[r2SCAN+rVV10 with HSE06 band edges] Au(111) coating on LiYF₄(112): n-type Schottky barrier height = 5.00 eV
[r2SCAN] a-Al₂O₃ with a largely disordered AlNi overlayer, interfacial oxygen 7 nm⁻² (remark: a learned potential made the glass; this method failed its lab check): effective workfunction Φ_eff = 4.290 eV
[r2SCAN] ScCo on GaSb(100): interface energy per unit area = 0.24 J/m^2
[r2SCAN] F-doped Al at 800 K: ΔG_seg at grain boundaries = -0.793 eV, lowest site segregation energy ΔE_seg = -0.688 eV, solute-induced volume change ΔV per solute atom = 4.626 Å^3
[r2SCAN] a-ZrO₂ with a Ta₃Ni overlayer (remark: a learned potential made the glass): workfunction of the detached gate metal = 4.071 eV, unrelaxed W_sep = 3.689 J/m^2
[r2SCAN+rVV10] monolayer MoSe2 on Cr(110): unrelaxed work of adhesion = 1.631 J/m^2, monolayer–substrate separation = 2.296 Å, WF of the contact = 5.120 eV, sheet-induced vacuum level shift = -0.600 eV
[r2SCAN] oxygen at an interfacial interstitial position in the NiGe(101)/Ge(111) contact, 1.79×10¹⁴ atoms/cm² (remark: another sort of site lies lower; the Fermi level reaches a band edge; an idealized interface; this method failed its lab check): Schottky barrier height for electrons = 0.32 eV, barrier height for hole injection from the contact = 0.04 eV
[r2SCAN+rVV10 with HSE06 band edges] Pb(111) coating on YVO₄(100): n-type Schottky barrier height = 0.27 eV
[r2SCAN+rVV10 with HSE06 band edges] SrZrN₂(101̄4) deposited on KNbO₃(010): valence band lineup (SrZrN₂ measured from KNbO₃) = 3.20 eV, conduction band lineup (SrZrN₂ measured from KNbO₃) = 1.06 eV
[r2SCAN] ZrOs₂ on AlN(0001̄): interface energy per unit area = 2.00 J/m^2
[r2SCAN+rVV10 with HSE06 band edges] Pt(001) coating on diamond-type C(001): n-type Schottky barrier height = 4.54 eV
[r2SCAN+rVV10] AlAsO₄(0001)/MgTiO₃(0001) interface: work of separation = 1.81 J/m^2, shortest interatomic distance across the interface = 1.80 Å
[r2SCAN+rVV10 with HSE06 band edges] LaSn₃(110)/InP(110) contact (remark: this method failed a lab check: a barrier's change between two metals on one substrate): n-type Schottky barrier height = 0.46 eV, p-type Schottky barrier height = 0.92 eV
[r2SCAN] interfacial Se occupying the N site at the Pt(001)/GaN(0001) contact, 0.71×10¹⁴ atoms/cm² (remark: the reference site may not be converged; an idealized interface; this method failed its lab check on Si and Ge): interface segregation energy with respect to a bulk-like site in GaN = -2.02 eV
[r2SCAN] a-HfO₂ with a CaTl overlayer (remark: a learned potential made the glass; this method failed a lab check: effective work function on HfO₂): effective workfunction Φ_eff = 3.277 eV
[r2SCAN] Cu as an interstitial at the interface of CoSi2(001) on Si(001), sevenfold, 1.69×10¹⁴ per cm² (remark: another sort of site lies lower; the contact is strongly strained; a lone dopant may differ; an idealized interface; this method failed its lab check): dopant segregation energy (interface minus Si bulk) = -1.83 eV, interface segregation energy with respect to a bulk-like site in CoSi₂ = -1.28 eV, E(impurity in CoSi₂) − E(impurity in Si) = -0.54 eV